* Al3Sc (Pm-3m), Pd on Al's site at the coherent twin boundary on (111), a mirror twin: PBEsol on rescaled r2SCAN geometries (VASP) (remark: not checked against measurements) segregation energy (on the site nearest the fault plane, negative if bound) -0.128 eV
* Ru (P6₃/mmc, no. 194), Si substituting for Ru at the I1 intrinsic stacking fault on (0001): r2SCAN meta-GGA (remark: not checked against measurements) segregation energy (on the site nearest the fault plane, negative if bound) -0.200 eV, segregation energy (on the lowest site near the fault, negative if bound) -0.204 eV
* Cu (Fm-3m), Ag on Cu's site at the extrinsic stacking fault on (111): PBEsol on r2SCAN geometries (remark: not checked against measurements) segregation energy (on the site nearest the fault plane, negative if bound) -0.007 eV, segregation energy (on the lowest site near the fault, negative if bound) -0.010 eV
* Rh (Fm3̄m, no. 225), Sb solute atom at an Rh lattice site, coherent TB on (111),: PBEsol on r2SCAN geometries (remark: not checked against measurements) segregation energy (on the site nearest the fault plane, negative if bound) -0.040 eV, segregation energy (on the lowest site near the fault, negative if bound) -0.049 eV
* Ge in place of one Zr atom 4.3 Å below the Si-terminated ZrSi2(021) surface, axes c < a < b: BEEF-vdW on rescaled rev-vdW-DF2 geometries (remark: the same calculation in rev-vdW-DF2 missed its lab check on pure metals; reference state: metastable, as a structure with a displaced host atom lies lower) segregation energy (from the like site 4.6 Å deep, negative if this site is favored) 0.10 eV
* Al (Fm3̄m, no. 225), Al vacancy at the intrinsic (111) stacking fault: RPBE on rescaled r2SCAN geometries (VASP) (remark: not checked against measurements) segregation energy (on the site nearest the fault plane, negative if bound) -0.015 eV
* B_Co defect 0.1 Å beneath the Co/Si-terminated (100) surface of CoSi: r2SCAN+rVV10 on rescaled rev-vdW-DF2 geometries (remark: the same calculation in rev-vdW-DF2 missed its lab check on pure metals; the slab may have a lower magnetic state) segregation energy (from the like site 4.3 Å deep, negative if this site is favored) -2.29 eV
* RuAl (Pm3̄m, no. 221), Ru-site vacancy at the (112)-plane antiphase boundary, 1/2[111̄] translation, with the structure then moved off ideal parallel to the fault plane: RPBE on r2SCAN geometries (remark: not checked against measurements; may be too low, as whole planes slid) segregation energy (on the site nearest the fault plane, negative if bound) -0.106 eV
* GaAs (F-43m), As vacancy at the extrinsic stacking fault on (111), charge +1: PBEsol on rescaled r2SCAN geometries (VASP) (remark: not checked against measurements; uncertain by about 0.005 eV from the potential step across the fault) segregation energy (on the site nearest the fault plane, negative if bound, from the side of the polar fault on which the guest's energy is lower) -0.034 eV, segregation energy (on the lowest site near the fault, negative if bound, from the side of the polar fault on which the guest's energy is lower) -0.049 eV
* TiSi₂ (Fddd, no. 70), C substituting for Si at the (001) stacking fault, 1/4[110] translation, with b the shortest axis and c the longest: r2SCAN meta-GGA (remark: not checked against measurements; a lower structure may be missing) segregation energy (on the site nearest the fault plane, negative if bound) -0.670 eV
* SiC (F4̄3m, no. 216), Pb_Si at the ISF on the (111) plane, net charge 0 e: PBEsol on rescaled r2SCAN geometries (VASP) (remark: not checked against measurements) segregation energy (on the site nearest the fault plane, negative if bound) -0.006 eV, segregation energy (on the lowest site near the fault, negative if bound) -0.038 eV
* InP (F4̄3m, no. 216), Te_P at the ISF on the (111) plane, net charge +1 e: HSE06 on r2SCAN geometries (VASP) (remark: not checked against measurements; uncertain by about 0.005 eV from the potential step across the fault) segregation energy (on the site nearest the fault plane, negative if bound, from the side of the polar fault on which the guest's energy is lower) 0.010 eV, segregation energy (on the lowest site near the fault, negative if bound, from the side of the polar fault on which the guest's energy is lower) -0.007 eV
* WSi₂ (I4/mmm, no. 139), Nb substituting for W at the (110) stacking fault, 1/4[11̄1] translation across the fault plane: PBEsol on r2SCAN geometries (remark: not checked against measurements) segregation energy (on the site nearest the fault plane, negative if bound) -0.095 eV, segregation energy (on the lowest site near the fault, negative if bound) -0.131 eV
* Ir (Fm3̄m, no. 225), Cd solute atom at an Ir lattice site, coherent TB on (111),: RPBE on r2SCAN geometries (remark: not checked against measurements) segregation energy (on the site nearest the fault plane, negative if bound) -0.154 eV
* InSb (F4̄3m, no. 216), Fe_In at the ISF on the (111) plane, net charge 0 e: HSE06 on r2SCAN geometries (remark: not checked against measurements; the cell has little or no gap) segregation energy (on the site nearest the fault plane, negative if bound) -0.019 eV
* ZnO (P6₃mc, no. 186), Li substituting for Zn at the I2 intrinsic stacking fault on (0001), net charge -1 e: PBEsol on r2SCAN geometries (remark: not checked against measurements) segregation energy (on the site nearest the fault plane, negative if bound, from the side of the polar fault on which the guest's energy is lower) 0.075 eV, segregation energy (on the lowest site near the fault, negative if bound, from the side of the polar fault on which the guest's energy is lower) 0.015 eV
* GaN (P63mc), Al on Ga's site at the I1 stacking fault on (0001), charge 0: r2SCAN meta-GGA (remark: not checked against measurements) segregation energy (on the site nearest the fault plane, negative if bound) 0.001 eV, segregation energy (on the lowest site near the fault, negative if bound) 0.000 eV, change in the fault energy per 1% of sites (estimated for a dilute random solution) 0.3 mJ/m²
* AlN (P63mc), C on Al's site at the prismatic stacking fault on (11-20), with a shift of 1/2[1-101], charge +1: PBEsol on r2SCAN geometries (remark: not checked against measurements) segregation energy (on the site nearest the fault plane, negative if bound) -0.121 eV, segregation energy (on the lowest site near the fault, negative if bound) -0.422 eV
* W (Im3̄m, no. 229), Zr solute atom at an W lattice site, coherent TB on (112),: RPBE on r2SCAN geometries (remark: not checked against measurements) segregation energy (on the site nearest the fault plane, negative if bound) -0.079 eV
* CdTe (F-43m), Al on Cd's site at the intrinsic stacking fault on (111), charge +1: PBEsol on r2SCAN geometries (remark: not checked against measurements) segregation energy (on the site nearest the fault plane, negative if bound, from the side of the polar fault on which the guest's energy is lower) 0.008 eV, segregation energy (on the lowest site near the fault, negative if bound, from the side of the polar fault on which the guest's energy is lower) -0.001 eV
* InN (P63mc), N vacancy at the inversion domain boundary of the type IDB* on (10-10), charge +1: PBEsol on r2SCAN geometries (remark: not checked against measurements) segregation energy (on the site nearest the fault plane, negative if bound) -0.205 eV
* InAs (F-43m), Zr on In's site at the coherent twin boundary on (111), a rotation twin, charge +1: r2SCAN meta-GGA (remark: not checked against measurements) segregation energy (on the site nearest the fault plane, negative if bound, from the side of the polar fault on which the guest's energy is lower) -0.061 eV
* Mo_Sc defect in the topmost plane of the Sc-terminated (010) surface of ScSi, axes c < a < b: rev-vdW-DF2 (remark: this method missed its lab check on pure metals; reference state: run without spin, though it may be magnetic) segregation energy (from the like site 4.8 Å deep, negative if this site is favored) 0.35 eV
* Pt (Fm3̄m, no. 225), Bi_Pt at the ISF on the (111) plane: r2SCAN meta-GGA (remark: not checked against measurements) segregation energy (on the site nearest the fault plane, negative if bound) -0.344 eV